Simulation summary

crystal	symmetry	case	functional	remark	result
MnGa2S2Se2	P1, No. 1	neutral Se vacancy (site 1 of 2), periodic cell with 35 atoms	PBEsol+DMFT	-	max. long-lived d moment (PM state) 4.813 μ_B; largest instantaneous d-shell magnetic moment 4.833 μ_B
InNbO4	P2/c, No. 13	Mo atom occupying a Nb lattice site, sublattice concentration 1/4	PBEsol+DMFT	-	max. long-lived d moment (PM state) 0.855 μ_B; largest instantaneous d-shell magnetic moment 1.622 μ_B
CrTi2Te4	C2/m	(110) surface, 10.8 Å film	PBEsol+DMFT	-	max. long-lived d moment (PM state) 4.098 μ_B; largest instantaneous d-shell magnetic moment 4.214 μ_B
IrPt4Ni7	P-3m1, No. 164	-	PBEsol+DMFT	-	max. long-lived d moment (PM state) 0.477 μ_B; largest instantaneous d-shell magnetic moment 1.061 μ_B
CoAl3	P-3m1	neutral Al vacancy (3-fold site), 36-atom cell	PBEsol+DMFT	-	max. long-lived d moment (PM state) 0.391 μ_B; largest instantaneous d-shell magnetic moment 1.427 μ_B
L10 VIr	-	Ni atom occupying an Ir lattice site, sublattice concentration 1/16	PBEsol+DMFT	-	max. long-lived d moment (PM state) 0.313 μ_B; largest instantaneous d-shell magnetic moment 1.872 μ_B
CoPt8	I4/mmm, No. 139	-	PBEsol+DMFT	-	max. long-lived d moment (PM state) 1.806 μ_B; largest instantaneous d-shell magnetic moment 2.011 μ_B
LaTiO3	C2/m	-	PBEsol+DMFT	-	max. long-lived d moment (PM state) 0.143 μ_B; largest instantaneous d-shell magnetic moment 1.286 μ_B; QP mass enhancement 1.284
Mo3WS8	Imm2, No. 44	-	PBEsol+DMFT	-	max. long-lived d moment (PM state) 0.035 μ_B; largest instantaneous d-shell magnetic moment 1.725 μ_B
(001) Hf2Ta2NbC5 surface	I4/mmm, No. 139	11.2-Å-thick slab	PBEsol+DMFT	-	max. long-lived d moment (PM state) 0.067 μ_B; largest instantaneous d-shell magnetic moment 1.656 μ_B; QP mass enhancement 1.016
L21 Co2FeAl	-	Cu atom occupying a Fe lattice site, 12.5% Cu doping	PBEsol+DMFT	-	max. long-lived d moment (PM state) 2.547 μ_B; largest instantaneous d-shell magnetic moment 2.765 μ_B
(10-10) MnNi3Ga2 surface	P-3m1, No. 164	3.5-Å-thick slab	PBEsol+DMFT	-	max. long-lived d moment (PM state) 3.646 μ_B; largest instantaneous d-shell magnetic moment 3.774 μ_B
TiMn2Al	Fm-3m	In substituting for Al, 1 in 8	PBEsol+DMFT	-	max. long-lived d moment (PM state) 1.521 μ_B; largest instantaneous d-shell magnetic moment 2.409 μ_B
Hf3FePt12	P4/mmm, No. 123	Ta atom occupying a Hf lattice site (site 1 of 2), sublattice concentration 1/6	PBEsol+DMFT	-	max. long-lived d moment (PM state) 3.069 μ_B; largest instantaneous d-shell magnetic moment 3.166 μ_B
CoMoP2	P63/mmc, No. 194	neutral Co vacancy, periodic cell with 32 atoms	PBEsol+DMFT	-	max. long-lived d moment (PM state) 0.081 μ_B; largest instantaneous d-shell magnetic moment 1.734 μ_B
CoV	-	(110)-oriented film, thickness t ≈ 10 Å	PBEsol+DMFT	-	max. long-lived d moment (PM state) 0.977 μ_B; largest instantaneous d-shell magnetic moment 2.206 μ_B; QP mass enhancement 2.073
Fe12Ga2SiGe	I4/mmm	-	PBEsol+DMFT	-	max. long-lived d moment (PM state) 2.354 μ_B; largest instantaneous d-shell magnetic moment 2.623 μ_B
ScNi5	P6/mmm, No. 191	Al atom occupying a Ni lattice site (6-fold site), 6.67% Al doping	PBEsol+DMFT	-	max. long-lived d moment (PM state) 0.153 μ_B; largest instantaneous d-shell magnetic moment 1.022 μ_B
PdCrO4	Cmmm, No. 65	-	PBEsol+DMFT	-	max. long-lived d moment (PM state) 1.971 μ_B; largest instantaneous d-shell magnetic moment 2.386 μ_B; QP mass enhancement 2.495
orthorhombic CuGeO3	-	free-standing 2D crystal, 1-layer slab	PBEsol+DMFT	not the ground state	max. long-lived d moment (PM state) 0.855 μ_B; largest instantaneous d-shell magnetic moment 0.940 μ_B
LiNiH3	R-3m, No. 166	-	PBEsol+DMFT	-	max. long-lived d moment (PM state) 0.052 μ_B; largest instantaneous d-shell magnetic moment 0.954 μ_B; QP mass enhancement 1.182
(10-11) Co2Cu2Al surface	R-3m, No. 166	8.8-Å-thick slab	PBEsol+DMFT	-	max. long-lived d moment (PM state) 1.020 μ_B; largest instantaneous d-shell magnetic moment 1.635 μ_B; QP mass enhancement 2.185
D022 VPt3	I4/mmm	-	PBEsol+DMFT	-	max. long-lived d moment (PM state) 0.645 μ_B; largest instantaneous d-shell magnetic moment 1.971 μ_B
Fe4CoAl	-	(110)-oriented film, thickness of about 8 Å, with substitution of the outermost Al by Ga	PBEsol+DMFT	-	max. long-lived d moment (PM state) 2.425 μ_B; largest instantaneous d-shell magnetic moment 2.698 μ_B
NiTeO4	Imma, No. 74	-	PBEsol+DMFT	not the ground state	max. long-lived d moment (PM state) 1.868 μ_B; largest instantaneous d-shell magnetic moment 1.908 μ_B
WTi2SiC4	P3m1, No. 156	Cr atom occupying a W lattice site, sublattice concentration 1/4	PBEsol+DMFT	-	max. long-lived d moment (PM state) 2.099 μ_B; largest instantaneous d-shell magnetic moment 2.612 μ_B
4H-Ge	P63/mmc, No. 194	Mo on a lattice site (site 2 of 2), sublattice concentration 1/32	PBEsol+DMFT	-	max. long-lived d moment (PM state) 1.970 μ_B; largest instantaneous d-shell magnetic moment 2.498 μ_B
BaLaFeO4	I4mm, No. 107	neutral Ba-on-La antisite, periodic cell with 35 atoms	PBEsol+DMFT	-	max. long-lived d moment (PM state) 4.529 μ_B; largest instantaneous d-shell magnetic moment 4.579 μ_B
NbRuCoAg	Pmmm, No. 47	-	PBEsol+DMFT	-	max. long-lived d moment (PM state) 0.602 μ_B; largest instantaneous d-shell magnetic moment 1.730 μ_B
FeCo7	Fm-3m, No. 225	-	PBEsol+DMFT	-	max. long-lived d moment (PM state) 1.943 μ_B; largest instantaneous d-shell magnetic moment 2.433 μ_B
HfFe6Sn6	P6/mmm	-	PBEsol+DMFT	not the ground state	max. long-lived d moment (PM state) 1.462 μ_B; largest instantaneous d-shell magnetic moment 2.143 μ_B; QP mass enhancement 3.572
Cu8O7	I-4m2, No. 119	neutral O vacancy (site 5 of 5), periodic cell with 30 atoms	PBEsol+DMFT	-	max. long-lived d moment (PM state) 0.827 μ_B; largest instantaneous d-shell magnetic moment 0.951 μ_B